Calculated properties

W2B2C (space group Imm2) | revTPSS (remark: doubtful: it includes the strain energy of another functional's geometry) | energy of mixing from W2B3 and W2C3 in the Imm2 structure 222.9 meV/atom